Calculated properties

Calculations on Co1 Ga1 Ni2 O6 (R3) with r2SCAN yield an a-axis length of 4.866 Å, a c-axis lattice parameter of 13.23 Å, a ρ_calc of 6.279 g cm⁻³, an avg. NN distance rNN of 1.902 Å, a min. Ni–1NN distance of 1.887 Å and a first-shell Ni bond distance (max.) of 2.065 Å.